Calculated properties

Q: What does DFT-r2SCAN give for Si in Ia-3 (remark: doubtful: it includes the strain energy of another functional's geometry)?
A: The total energy per atom referenced to the hexagonal diamond (lonsdaleite) phase is 168.1 meV atom⁻¹.

Task: estimate the DFT-PBE result for R8 germanium in R-3, No. 148 (remark: doubtful: it includes the strain energy of another functional's geometry).
Answer: total energy per atom referenced to the hexagonal diamond (lonsdaleite) phase 128.8 meV atom⁻¹